Computed values

[Pb(H2PO4)2(H2O)3](aq), roughly square pyramidal, singlet, ligand bound by 2 phosphoryl O, protonated at phosphoryl O ×4; ligand, in any protonation state: phosphate / ωB97M-V/SMD//B3LYP-D4 with no outer waters / HOMO energy -10.440 eV / LUMO energy (may be a diffuse state) 0.662 eV / continuum solvation energy -208.5 kJ/mol / dipole moment 14.13 D
perovskite BaTiO3 with 1 substitutional Y_Ti and 1 interstitial H in 8 formula units, lowest-energy config. found, stress σ = 0, s.g. P1 / r2SCAN+rVV10 (remark: not checked against measurements) / mean bond length of Ba 2.869 Å / shortest bond of Ba 2.725 Å / effective coordination number of Ba 11.6 / largest displacement of Ba from its ideal site 0.24 Å / mean bond length of Ti 1.917 Å / shortest bond of Ti 1.811 Å
gas-phase reaction Ir(C5Me5)(cod) → Ir(C5Me5) + cod, cod: 1,5-cyclooctadiene / a collision-limit estimate on ωB97M(2)//PBE0-D3(BJ) (remark: not checked against measurements) / log10 of an upper bound on the high-pressure rate constant in s⁻¹ (200 °C) -36.9 / log10 of an upper bound on the high-pressure rate constant in s⁻¹ (300 °C) -26.8 / log10 of an upper bound on the high-pressure rate constant in s⁻¹ (400 °C) -19.7
clean GaSb(110) surface, reaction InCl(g) → InCl* (adsorption of a growth species), 1.58 nm² surface cell / HSE06-D3(BJ)//r2SCAN+rVV10 (remark: not checked against measurements) / adsorption energy (negative if bound) -1.73 eV
β-silicon nitride (P63/m, #176), defect pair of an Al substitutional on Si and H at an interstitial site (Al_{Si}–H_{i}), M_tot = 0 μ_B at q = 0, M_tot = 1 μ_B at q = -1, metastable state at q = -1 / HISS + one-dimensional multiphonon theory with HSE06 coupling (remark: one charge is never the lowest (negative U); from an extrapolated curve; such values missed their lab check badly, and real capture can be far faster) / direct multiphonon capture cross-section at 300 K (electron capture at charge 0) 1.7e-18 cm²
the reactant complex of the gas-phase oxidative addition Ir(Me-amd)(CO) + H2O → IrH(Me-amd)(OH)(CO), singlet; Me-amd: N,N'-dimethylacetamidinate / PBE0-D3(BJ)//ωB97X-D3(BJ) (remark: not checked against measurements) / enthalpy at 298 K relative to the separated reactants -100.5 kJ/mol
antimony(III) telluride, primary knock-on tellurium atom, tetradymite structure, primary knock-on with 6 Sb bonds, 140 atoms at 0 K, r2SCAN+rVV10 cell, initial momentum along [0.09 0.91 -1 -0.23], 41° from the nearest bonded neighbour, 0.9 Å impact parameter on the Te atom 4.3 Å ahead / r2SCAN molecular dynamics / farthest excursion of the struck atom (after a recoil of 6.91 eV) 1.80 Å / farthest excursion of the struck atom (after a recoil of 9.95 eV) 2.72 Å / farthest excursion of the struck atom (after a recoil of 11.9 eV) 3.42 Å / farthest excursion of the struck atom (after a recoil of 14.3 eV) 3.95 Å / farthest excursion of the struck atom (after a recoil of 15.7 eV) 4.19 Å / farthest excursion of the struck atom (after a recoil of 17.2 eV) 4.47 Å
amorphous indium-zinc oxide (5:1 In:Zn), H atom (of a hydroxyl; nearest O at 0.981 and 1.88 Å; its O has In at 2.16 Å (which has 6 O), In at 2.25 Å (5 O)) at interstitial H (charge +1; as a hydroxyl; nearest metals In at 2.6 Å, In at 2.6 Å, In at 2.6 Å, In at 2.8 Å and In at 3.4 Å) / r2SCAN (remark: such values missed their lab check, which had only other elements; a learned potential made the glass) / quadrupole coupling C_Q of ²H 0.247 MHz / field-gradient asymmetry η 0.07
reaction Co(iPr-amd)2* → Co(iPr-amd)* + iPr-amd* on Si-terminated CoSi2(111) precovered with 2.0 N(CH3)2 per nm², 1.49 nm² cell, iPr-amd: N,N'-diisopropylacetamidinate / harmonic transition-state theory on RPBE//rev-vdW-DF2 (remark: a lower path may have been missed; only an estimate, as no saddle converged; may be too fast, as any rise to the separated fragments isn't counted; may be bound too weakly, as this method favours another spin) / log10 of the reaction probability per collision from the gas (300 °C, if the layer doesn't block it) -40.1
reaction of adsorbed AlF with adsorbed H to form adsorbed Al and adsorbed HF on Pt(111) / rev-vdW-DF2 (remark: this method missed its lab check; no saddle, and the path may rise further; the top lies below the separated reactants or products) / energy of the proposed path's top above the separately adsorbed reactants 2.23 eV
a-InGaZnO (In:Ga:Zn = 1:3:2), Ga atom (bonded to 4 O; 2.74 Å from the defect) at an O vacancy (charge +2; the missing O was bonded to 2 Ga; nearest metals Ga at 1.6 Å, Ga at 2.7 Å, Zn at 2.8 Å, Ga at 3.1 Å and In at 3.5 Å) / LAK on r2SCAN geometries (remark: such values missed their lab check; a learned potential made the glass; includes a lasting rearrangement of the glass) / quadrupole coupling C_Q of ⁷¹Ga -7.8 MHz
gaseous ScH(NEtMe)2, name: bis(ethylmethylamido)hydridoscandium / binary-encounter-Bethe (BEB) theory on Hartree-Fock orbitals with an ωB97M-V threshold (remark: not checked against measurements) / total electron-impact ionization cross section at 8 eV 0.0298 Å² / total electron-impact ionization cross section at 10 eV 0.559 Å² / total electron-impact ionization cross section at 12 eV 1.60 Å² / total electron-impact ionization cross section at 15 eV 3.89 Å² / total electron-impact ionization cross section at 20 eV 9.18 Å² / total electron-impact ionization cross section at 30 eV 17.0 Å²